First-principles data

tetragonal Ba3Sn2O7 in #139, Sb replacing Sn by HSE => (+/0) charge transition level above the VBM 3.52 eV, (+/0) charge transition level below the CBM 0.02 eV
trigonal Mg4Sb2O9 in #165, N replacing O, site 6f at 0.29 0 0.25 by HSE => (+/0) charge transition level above the VBM 0.85 eV, (+/0) charge transition level below the CBM 3.97 eV, (0/-) charge transition level above the VBM 2.44 eV, (0/-) charge transition level below the CBM 2.38 eV
Sc2S3 in Fddd, interstitial H by r²SCAN with HSE06 band edges (remark: further charges may be stable) => (+/-) charge transition level above the VBM 1.93 eV, (+/-) charge transition level below the CBM 0.07 eV
tetragonal BeCdSn2As4 in #82, Li replacing Cd by DD-RSH-CAM => (0/-) charge transition level above the VBM 0.02 eV, (0/-) charge transition level below the CBM 0.84 eV